Simulation summary

Q: What does transition-state theory on optB88-vdW//r2SCAN+rVV10 give for the reaction Hf(NO3)4 → Hf(NO3)3* + NO3* (with one of the surface's OH pulled off it and onto the Hf) on non-crystalline Ta2O5 with 4.7 surface OH groups per square nanometer (lateral cell area 1.27 nm², under 10 Pa of gas) (remark: r2SCAN+rVV10 missed its lab check on sticking probabilities; one patch of a glass that a learned potential made; the slab has a lower form; with estimated vibrations)?
A: The log10 of the surface reaction rate constant relative to the adsorbed state, k in s⁻¹, T = 250 °C is 0.6.

Q: What does transition-state theory on rev-vdW-DF2//r2SCAN+rVV10 give for the reaction O-H* + Hf(OtBu)4 → O-Hf(OtBu)3* + tBuOH (Hf(OtBu)4 = tetrakis(tert-butoxo)hafnium) at a full inhibitor layer of acetylacetone (enol) (bound by Hacac + OH* → C5H7O2* + H2O; 3.3 per nm²) on non-crystalline HfO2 with 6.7 surface OH groups per square nanometer (lateral cell area 1.19 nm², under 10 Pa of gas) (remark: not checked against measurements; crowded by its periodic images; from a constrained structure, not a true saddle; one patch of a glass that a learned potential made; with estimated vibrations)?
A: The log10 of the surface reaction rate constant relative to the adsorbed state, k in s⁻¹, T = 250 °C is -33.3.

Q: What does transition-state theory on HSE06-D3(BJ)//r2SCAN+rVV10 give for the reaction O-H* + Ru(cymene)(chd) → O-Ru(chd)(cymene·H)* (Ru(cymene)(chd) = (1,3-cyclohexadiene)(p-cymene)ruthenium) at a full inhibitor layer of (dimethylamino)trimethylsilane (bound by SiMe3(NMe2) + H* → SiC3H9* + C2H7N; 0.7 per nm²) on methylated a-SiO2 representing SiOCH, with surface densities of 2.8 nm⁻² for Si-CH3 and 1.4 nm⁻² for OH (lateral cell area 1.45 nm², under 10 Pa of gas) (remark: not checked against measurements; an unconfirmed saddle; one patch of a glass that a learned potential made; the slab may have a lower form; with estimated vibrations)?
A: The log10 of the surface reaction rate constant relative to the adsorbed state, k in s⁻¹, T = 250 °C is -11.0.

Q: What does transition-state theory on ωB97M-V//r2SCAN+rVV10 give for the reaction N-H* + Ru(tmm)(CO)3 → N-Ru(CO)3(tmm·H)* (Ru(tmm)(CO)3 = tricarbonyl(trimethylenemethane)ruthenium) at a full inhibitor layer of butanoic acid (bound by nPrCOOH + NH2* → C4H7O2* + NH3; 4.3 per nm²) on a-Si3N4 with 4.3 NH2/nm² and 4.3 NH/nm² (lateral cell area 1.16 nm², under 10 Pa of gas) (remark: not checked against measurements; from a constrained structure, not a true saddle; its edge-sharing tetrahedra may be unusually reactive; one patch of a glass that a learned potential made; the slab has a lower form; the true top may be higher; with estimated vibrations)?
A: The log10 of the surface reaction rate constant relative to the adsorbed state, k in s⁻¹, T = 250 °C is -10.6.

Task: estimate the transition-state theory on optB88-vdW//r2SCAN+rVV10 result for the reaction HfCp(NMe2)3 → Hf(C5H5)(NMe2)2* + NMe2* (HfCp(NMe2)3 = (cyclopentadienyl)tris(dimethylamido)hafnium) at a full inhibitor layer of pyrrole (bound by pyrrole → C4H4N* + ½ H2; 4.7 per nm²), less one molecule per cell, on bare W(110) (1.48 nm² cell, gas at 10 Pa) (remark: not checked against measurements; from a constrained structure, not a true saddle; the inhibitors move aside, over an unknown barrier; with estimated vibrations).
Answer: log10 of the surface reaction rate constant relative to the adsorbed state, k in s⁻¹, T = 250 °C -15.7

Task: estimate the transition-state theory on ωB97M-V//r2SCAN+rVV10 result for the reaction WOCl4 → WOCl3* + Cl* (with one of the surface's O pulled off it and onto the W in the product's settled form) on non-crystalline Al2O3 with 7.2 surface OH groups per square nanometer (lateral cell area 1.11 nm², under 10 Pa of gas) (remark: r2SCAN+rVV10 missed its lab check on sticking probabilities; a higher saddle may lie on the way; includes a surface proton's move; one patch of a glass that a learned potential made; other bonds change too; the slab has a lower form; with estimated vibrations).
Answer: log10 of the surface reaction rate constant relative to the adsorbed state, k in s⁻¹, T = 250 °C 6.3

Q: What does transition-state theory on HSE06-D3(BJ)//r2SCAN+rVV10 give for the reaction Si-H* + BCl3 → Si-Cl* + BHCl2 on Si0.5Ge0.5(100)-(2×1), with one H on each dimer atom (1.22 nm² cell, gas at 10 Pa) (remark: r2SCAN+rVV10 missed its lab check on sticking probabilities; one random arrangement of the alloy; with estimated vibrations)?
A: The log10 of the surface reaction rate constant relative to the adsorbed state, k in s⁻¹, T = 250 °C is 6.3.

Task: estimate the transition-state theory on optB88-vdW//r2SCAN+rVV10 result for the reaction MoF6 → MoF5* + F* on amorphous TiO2 with 4.1 OH per nm² (1.46 nm² cell, gas at 10 Pa) (remark: r2SCAN+rVV10 missed its lab check on sticking probabilities; a lower path may exist; one patch of a glass that a learned potential made).
Answer: log10 of the surface reaction rate constant relative to the adsorbed state, k in s⁻¹, T = 250 °C 10.3

Q: What does transition-state theory on rev-vdW-DF2//r2SCAN+rVV10 give for the reaction Ta(NMe2)5 → TaC8H24N4* + C2H6N* (Ta(NMe2)5 = pentakis(dimethylamido)tantalum) on clean Mo(110) (lateral cell area 1.12 nm², under 10 Pa of gas) (remark: this method missed its lab check on sticking probabilities; the adsorbed molecule has a nearly broken bond; the saddle may be that of another motion; with estimated vibrations)?
A: The log10 of the surface reaction rate constant relative to the adsorbed state, k in s⁻¹, T = 250 °C is 3.0.

Task: estimate the transition-state theory on optB88-vdW//r2SCAN+rVV10 result for the reaction Ru(EtCp)2 → Ru(EtCp)* + EtCp* (Ru(EtCp)2 = bis(ethylcyclopentadienyl)ruthenium) on Ru(0001) + (2×2)-O_hcp at θ = 1/4 (lateral cell area 1.01 nm², under 10 Pa of gas) (remark: r2SCAN+rVV10 missed its lab check on sticking probabilities; a structure isn't fully relaxed; crowded by its periodic images; the saddle may be that of another motion; with estimated vibrations).
Answer: log10 of the surface reaction rate constant relative to the adsorbed state, k in s⁻¹, T = 250 °C -2.9

Q: What does transition-state theory on optB88-vdW//r2SCAN+rVV10 give for the reaction MoCl5 → MoCl4* + Cl* at a full inhibitor layer of ethanol (bound by EtOH → C2H5O* + ½ H2; 4.2 per nm²) on clean Pt(111) (lateral cell area 1.67 nm², under 10 Pa of gas) (remark: not checked against measurements; from a constrained structure, not a true saddle; the reference layer relaxed to a lower form; with estimated vibrations)?
A: The log10 of the surface reaction rate constant relative to the adsorbed state, k in s⁻¹, T = 400 °C is 10.9.

Q: What does transition-state theory on rev-vdW-DF2//r2SCAN+rVV10 give for the reaction Ru(tmm)(CO)3 → Ru(CO)3* + tmm* (Ru(tmm)(CO)3 = tricarbonyl(trimethylenemethane)ruthenium) at a full inhibitor layer of butanethiol (bound by BuSH → C4H9S* + H*; 5.1 per nm²), less one molecule per cell, on clean (001) surface of C54-TiSi2 (lateral cell area 1.57 nm², under 10 Pa of gas) (remark: not checked against measurements; from a constrained structure, not a true saddle; the slab has a lower form; with estimated vibrations)?
A: The log10 of the surface reaction rate constant relative to the adsorbed state, k in s⁻¹, T = 250 °C is -24.7.